Computed values

| Formula | Symmetry | System | Theory | Result |
|---|---|---|---|---|
| CsO | Immm | pressure: 1 GPa | PBE | maximum distance from Cs to its first-shell neighbors 3.127 Å; (V − V0)/V0 -4.330 % |
| Cs2Au2Br5Cl | Fmm2 | -3% biaxial strain in the (001) plane | PBE | maximum distance from Cs to its first-shell neighbors 4.058 Å; ε⊥ (normal to the (001) plane) 1.852 % |
| Cs2PbO3 | Cmc21 | at 2 GPa | PBEsol | maximum distance from Cs to its first-shell neighbors 3.258 Å; (V − V0)/V0 -4.297 % |
| Bi6Cd8NaCs | Pmmm | (001) plane strained biaxially by +0.75% | PBE | maximum distance from Cs to its first-shell neighbors 4.945 Å; ε⊥ (normal to the (001) plane) -1.157 % |
| Ni3Cs2P2I2 | Fmm2 | pressure: 2 GPa | PBEsol | maximum distance from Cs to its first-shell neighbors 3.889 Å; (V − V0)/V0 -10.25 % |
| CsGeI2Br | Pmmm | (001) plane strained biaxially by +1% | PBEsol | maximum distance from Cs to its first-shell neighbors 4.814 Å; ε⊥ (normal to the (001) plane) -0.622 % |
| CsCNS | Pnma | - | PBEsol | maximum distance from Cs to its first-shell neighbors 3.352 Å |
| CsBSe3 | P21/c | -2% uniaxial strain along [010] | PBEsol | maximum distance from Cs to its first-shell neighbors 4.000 Å; average strain perpendicular to the loading direction 0.691 % |
| Cs2TeSe2 | Cmc21 | ε_[010] = +0.8%, uniaxial | PBE | maximum distance from Cs to its first-shell neighbors 4.254 Å; average strain perpendicular to the loading direction -0.244 % |
| HgCsSbSe3 | Cmc21 | (100) plane strained biaxially by -1% | LDA | maximum distance from Cs to its first-shell neighbors 3.760 Å; ε⊥ (normal to the (100) plane) 0.633 % |
| Cs2PNO6 | Pm | (100) plane strained biaxially by -1% | PBEsol | maximum distance from Cs to its first-shell neighbors 3.651 Å; ε⊥ (normal to the (100) plane) 1.225 % |
| CsRb5Au2Ge8 | Pmm2 | - | PBEsol | maximum distance from Cs to its first-shell neighbors 3.996 Å |
| SnCs2Br2I4 | Imm2 | - | PBE | maximum distance from Cs to its first-shell neighbors 4.234 Å |
| Cs2PbZnBr6 | Pmm2 | at 3 GPa | LDA | maximum distance from Cs to its first-shell neighbors 3.999 Å; (V − V0)/V0 -9.493 % |